DFT results

P63/mmc MoSe2(0001) on P-3m1 Nd2O2Se(0001) was studied in r2SCAN+rVV10 with HSE06 band edges (remark: 4f levels left out), where its ΔE_v (film relative to the substrate) equals -0.58 eV and its ΔE_c (film relative to the substrate) equals -2.16 eV. Pt₂Si(001)/Si(001) interface with Al substituted for Si (1.69×10¹⁴ per cm²) was studied in HSE06 (remark: the contact is strongly strained; an idealized interface; the same calculation in r2SCAN failed its lab check), where its relative energy when substituting for Si in the bulk-like region of Si (main interface site = 0) equals 1.48 eV, its energy for Si-site substitution in the third atomic layer of Si with respect to the main interfacial site equals 0.94 eV, its total energy with the impurity replacing Si in the first atomic layer of Pt₂Si minus that with it at the main interface site equals 0.00 eV and its dopant energy on the Si sublattice deep inside Pt₂Si, relative to the primary interface site equals -0.01 eV.